DFT results

Within DFT (r2SCAN), V7Rh [I4/mmm] is found to have an energy of formation of -0.21 eV per atom.
Within DFT (r2SCAN), LuFe2Si2 [I4/mmm] is found to have an energy of formation of -0.56 eV per atom.
Within r2SCAN+U, ErVF6 [Fm-3m] is found to have an energy of formation of -3.82 eV per atom.
LaTiTaO6 [Pna2_1] was studied in DFT (r2SCAN), where its energy of formation equals -3.48 eV per atom.
Y3ZnAl3Sn2 [P-62m] was studied in DFT (r2SCAN), where its energy of formation equals -0.59 eV per atom.
Within DFT (r2SCAN), CaAgIn3 [P2_1/m] is found to have an energy of formation of -0.33 eV per atom.
Within r2SCAN+rVV10, C13H14N6O3 [P-1] is found to have an energy of formation of -0.06 eV per atom.
HfZnPN [R-3m] was studied in DFT (r2SCAN), where its energy of formation equals -1.08 eV per atom.
La2NbIr4Si3 [P-4m2] was studied in DFT (r2SCAN), where its energy of formation equals -1.02 eV per atom.
Within r2SCAN+rVV10, C20H20N2O8Zn [P-1] is found to have an energy of formation of -0.37 eV per atom.
Within r2SCAN+rVV10, CsKPdTe2 [Imm2] is found to have an energy of formation of -0.93 eV per atom.
PuGeI6 [C2/m] was studied in r2SCAN+rVV10, where its energy of formation equals -0.77 eV per atom.
Y2NiIr3Ga4 [P-4m2] was studied in DFT (r2SCAN), where its energy of formation equals -0.75 eV per atom.
Within DFT (r2SCAN), FrPuSbO6 [C2/m] is found to have an energy of formation of -2.15 eV per atom.
C10H12Br10S8 [P-1] was studied in r2SCAN+rVV10, where its energy of formation equals 0.00 eV per atom.
BaBePH [P3m1] was studied in DFT (r2SCAN), where its energy of formation equals -0.81 eV per atom.
Within DFT (r2SCAN), CrNi3Ir [P2_1/m] is found to have an energy of formation of 0.01 eV per atom.
Sr3LaAl3TaO12 [Amm2] was studied in DFT (r2SCAN), where its energy of formation equals -3.27 eV per atom.
Within DFT (r2SCAN), Sc3AgZn8 [P3m1] is found to have an energy of formation of -0.33 eV per atom.
Within DFT (r2SCAN), SrAl2TeO6 [C2/c] is found to have an energy of formation of -2.66 eV per atom.
Within DFT (r2SCAN), Y2Si [Cmcm] is found to have an energy of formation of -0.62 eV per atom.
Within DFT (r2SCAN), ScCoNi [Imma] is found to have an energy of formation of -0.35 eV per atom.
PrH2I [R-3m] was studied in r2SCAN+rVV10, where its energy of formation equals -1.07 eV per atom.
Mn4CoNi3Ge4 [Pm] was studied in DFT (r2SCAN), where its energy of formation equals -0.28 eV per atom.
Within DFT (r2SCAN), Sc2CoCuC [P4/mmm] is found to have an energy of formation of -0.37 eV per atom.
Within DFT (r2SCAN), La3Mg2Au3In [Amm2] is found to have an energy of formation of -0.78 eV per atom.
In the lab, V5Ge3 (tetragonal, I4/mcm) shows a formation enthalpy of -331.8 kJ/mol, or -0.4299 eV/atom (298 K). V5Ge3 [P6_3/mcm] was studied in DFT (r2SCAN), where its energy of formation equals -0.38 eV per atom.
TaVIr2Ge2 [Pm] was studied in DFT (r2SCAN), where its energy of formation equals -0.62 eV per atom.
YSc2IO8 [Cmmm] was studied in DFT (r2SCAN), where its energy of formation equals -2.52 eV per atom.
Within DFT (r2SCAN), Ca6N2Se3 [R-3c] is found to have an energy of formation of -1.74 eV per atom.
Cs4Au3Tl [Pmm2] was studied in DFT (r2SCAN), where its energy of formation equals -0.28 eV per atom.
LaHfRh2 [Cmcm] was studied in DFT (r2SCAN), where its energy of formation equals -0.83 eV per atom.